At the HSE06 level, CaTaF$_{7}$ in Imm2, no. 44 shows a calculated band gap of 7.69 eV.